{"compound": "La3MnFe8", "space_group": "R3m, #160", "method": "r2SCAN + spin-orbit coupling", "magnetic anisotropy constant K [MJ/m³]": 0.46, "magnetocrystalline anisotropy energy [meV per magnetic atom]": 0.064, "μ₀H_K [T]": 0.92, "magnetic hardness parameter": 0.60, "upper bound on (BH)_max [kJ/m³]": 319, "spin contribution to the magnetization [T]": 1.27}
{"compound": "Pt2CuZn3", "space_group": "P-3m1", "method": "DFT (r2SCAN)", "width of the hyperbolic frequency range [eV]": 0.00, "average imaginary part of the interband relative permittivity (800–2500 nm)": 43}
{"compound": "YAu7Al5", "space_group": "Imm2, #44", "method": "DFT (r2SCAN)", "imaginary part of the dielectric constant due to interband transitions at 0.5 eV": 130, "imaginary part of the dielectric constant due to interband transitions at 0.75 eV": 70, "imaginary part of the dielectric constant due to interband transitions at 1 eV": 58, "imaginary part of the dielectric constant due to interband transitions at 1.25 eV": 46, "imaginary part of the dielectric constant due to interband transitions at 1.5 eV": 36, "imaginary part of the dielectric constant due to interband transitions at 2 eV": 22}
{"compound": "C16H28Co2N2O22P4", "space_group": "P-1, #2", "method": "r2SCAN+rVV10", "2p orbital population per C atom (occupied states)": 2.5, "centre of gravity of the occupied C 2p states with respect to the top of the valence band [eV]": -6.47, "3p orbital population per P atom (occupied states)": 1.3, "centre of gravity of the occupied P 3p states with respect to the top of the valence band [eV]": -7.06, "2p orbital population per O atom (occupied states)": 4.9, "centre of gravity of the occupied O 2p states with respect to the top of the valence band [eV]": -5.09}
{"compound": "SrIn2As2", "space_group": "P2_1/m, #11", "method": "r2SCAN+rVV10", "mean Bader basin volume V_Bader of Sr [Å3]": 20.5, "mean Bader basin volume V_Bader of In [Å3]": 24.9, "mean Bader basin volume V_Bader of As [Å3]": 34.0}
{"compound": "ScMgIr4", "space_group": "F-43m, #216", "method": "DFT (r2SCAN)", "plasma energy ħω_p [eV]": 3.63, "Fermi velocity v_F (rms) [×10⁵ m/s]": 3.16, "electrical resistivity times electron MFP [×10⁻¹⁶ Ω m²]": 12.5}
{"compound": "Sc7SiS5", "space_group": "Cmcm, #63", "method": "DFT (r2SCAN)", "Re ε_r at 633 nm wavelength": -4.6, "Im(ε) at 633 nm": 7.5}
{"compound": "Li3Sb11S18", "space_group": "P1", "method": "r2SCAN+rVV10", "minimum lithium–sulfur bond distance d_min [Å]": 2.43, "minimum antimony–sulfur bond distance d_min [Å]": 2.43}
{"compound": "Ba3Ti2MoO9", "space_group": "C2/m, #12", "method": "r2SCAN+U", "average electron effective mass [m₀]": 0.67}
{"compound": "NiAu2Zn2", "space_group": "C2/m", "method": "DFT (r2SCAN)", "Fermi-level density of states [per eV per atom]": 0.36}
{"compound": "Ga2HfCl6", "space_group": "P-31m, #162", "method": "r2SCAN+rVV10", "average electron effective mass [m₀]": 5.50}
{"compound": "Ac3SiSe2", "space_group": "Immm, #71", "method": "r2SCAN+rVV10", "minimum actinium–silicon bond distance d_min [Å]": 3.13, "minimum actinium–selenium bond distance d_min [Å]": 3.18}